Q: What does DFT-r2SCAN give for antipolar orthorhombic (Pbca) ZrO2 with Ga on 6.25% of the cation sites and compensating vacancies on 1.56% of the O sites (clamped to the polar phase's (001) plane at +3% biaxial strain, in its own lowest orientation, one quasi-random Zr30Ga2O63 cell) (remark: not checked against measurements)?
A: The shortest pseudocubic lattice parameter is 4.913 Å, the intermediate axis length of the pseudocubic unit cell is 5.214 Å and the longest pseudocubic lattice parameter is 5.439 Å.

Task: estimate the r²SCAN+rVV10 result for aluminum-doped ZrO2, antipolar orthorhombic phase (Pbca), 12.5% of cation sites doped, 3.12% of oxygen sites vacant as compensation (polar-phase (111) in-plane lattice, ε∥ = -2%, this phase in its lowest-energy epitaxial orientation, single quasirandom Zr28Al4O62 supercell) (remark: not checked against measurements).
Answer: shortest pseudocubic lattice parameter 4.981 Å, intermediate axis length of the pseudocubic unit cell 5.030 Å and longest pseudocubic lattice parameter 5.157 Å

Task: estimate the DFT (LDA) result for HfO2 in the monoclinic P21/c phase with cation-site fractions of 3.12% La and 3.12% Y and a compensating O-site vacancy fraction of 1.56% (fully relaxed Hf30LaYO63 supercell, one special quasi-random structure) (remark: not checked against measurements).
Answer: shortest pseudocubic lattice parameter 5.070 Å, intermediate axis length of the pseudocubic unit cell 5.166 Å and longest pseudocubic lattice parameter 5.231 Å

Q: What does DFT-PBEsol give for Sn-doped polar orthorhombic ZrO2 (Pca2₁) with Sn on 6.25% of cation sites (polar-phase (001) in-plane lattice, ε∥ = -2%, this phase in its lowest-energy epitaxial orientation, single quasirandom Zr30Sn2O64 supercell) (remark: not checked against measurements)?
A: The shortest pseudocubic lattice parameter is 4.947 Å, the intermediate axis length of the pseudocubic unit cell is 5.158 Å and the longest pseudocubic lattice parameter is 5.282 Å.

Task: estimate the DFT-PBEsol result for antipolar orthorhombic (Pbca) HfO2 with S on 1.56% of the anion sites (stress-free, Hf32O63S cell) (remark: not checked against measurements).
Answer: shortest pseudocubic lattice parameter 5.009 Å, intermediate axis length of the pseudocubic unit cell 5.054 Å and longest pseudocubic lattice parameter 5.236 Å

Q: What does DFT-r2SCAN give for V,N-codoped t-ZrO2 (P42/nmc) with 3.12% V on the cation sublattice and 1.56% N on the anion sublattice (fully relaxed Zr31VO63N supercell, one special quasi-random structure) (remark: not checked against measurements)?
A: The shortest pseudocubic lattice parameter is 5.089 Å, the intermediate axis length of the pseudocubic unit cell is 5.089 Å and the longest pseudocubic lattice parameter is 5.228 Å.

Q: What does DFT-PBEsol give for indium-doped HfO2, antipolar orthorhombic phase (Pbca), 6.25% of cation sites doped, 1.56% of oxygen sites vacant as compensation (polar-phase (001) in-plane lattice, ε∥ = -2%, this phase in its lowest-energy epitaxial orientation, single quasirandom Hf30In2O63 supercell) (remark: not checked against measurements)?
A: The shortest pseudocubic lattice parameter is 4.927 Å, the intermediate axis length of the pseudocubic unit cell is 5.126 Å and the longest pseudocubic lattice parameter is 5.234 Å.

Task: estimate the DFT-PBEsol result for yttrium and vanadium co-doped tetragonal-phase HfO2 (P42/nmc), at 3.12% and 3.12% of cation sites, respectively (fully relaxed Hf30YVO64 supercell, one special quasi-random structure) (remark: not checked against measurements; the tetragonal cell is distorted, and is tetragonal only on average).
Answer: shortest pseudocubic lattice parameter 5.058 Å, intermediate axis length of the pseudocubic unit cell 5.068 Å and longest pseudocubic lattice parameter 5.193 Å

Task: estimate the r²SCAN+rVV10 result for tin-doped Hf0.5Zr0.5O2, orthorhombic, space group Pbcn (No. 60), 6.25% cation-site doping (polar-phase (001) in-plane lattice, ε∥ = 0%, this phase in its lowest-energy epitaxial orientation, single quasirandom Hf15Zr15Sn2O64 supercell) (remark: not checked against measurements).
Answer: shortest pseudocubic lattice parameter 5.036 Å, intermediate axis length of the pseudocubic unit cell 5.255 Å and longest pseudocubic lattice parameter 5.600 Å

Task: estimate the DFT-PBEsol result for antipolar orthorhombic (Pbca) ZrO2 with Ti on 12.5% of the cation sites (clamped to the polar phase's (111) plane at +2% biaxial strain, in its own lowest orientation, one quasi-random Zr28Ti4O64 cell) (remark: not checked against measurements).
Answer: shortest pseudocubic lattice parameter 5.028 Å, intermediate axis length of the pseudocubic unit cell 5.077 Å and longest pseudocubic lattice parameter 5.265 Å

Q: What does DFT-r2SCAN give for calcium-doped ZrO2, antipolar orthorhombic phase (Pbca), 6.25% of cation sites doped, 3.12% of oxygen sites vacant as compensation (polar-phase (111) in-plane lattice, ε∥ = 0%, this phase in its lowest-energy epitaxial orientation, single quasirandom Zr30Ca2O62 supercell) (remark: not checked against measurements)?
A: The shortest pseudocubic lattice parameter is 5.062 Å, the intermediate axis length of the pseudocubic unit cell is 5.143 Å and the longest pseudocubic lattice parameter is 5.273 Å.

Task: estimate the DFT-r2SCAN result for ZrO2:Sc,Cl (Pbcn, Sc cation fraction 3.12%, Cl anion fraction 1.56%) (fully relaxed Zr31ScO63Cl supercell, one special quasi-random structure) (remark: not checked against measurements).
Answer: shortest pseudocubic lattice parameter 4.995 Å, intermediate axis length of the pseudocubic unit cell 5.251 Å and longest pseudocubic lattice parameter 5.743 Å